Computed values

r2SCAN meta-GGA gives InI₃ (space group P3̄) (temperature: 150) a phonon thermal conductivity along the c axis at 150 K from r2SCAN Boltzmann transport calculations of 0.72 W m⁻¹ K⁻¹.